rVV10 run on Pt2TiS5Se [No. 156] finished: softest optical mode frequency at q = 0 (negative if unstable) = 29.09 cm^-1
PBEsol run on MgZrSc2 [No. 25] finished: room-temperature resistivity = 79.3 μΩ·cm
HSE06 run on AgMoHf2 [No. 123] finished: formation energy from the elements = -0.08 eV atom⁻¹
PBEsol run on TiCu3LiTe4 [No. 215] finished: volume per atom = 24.1 Å³ per atom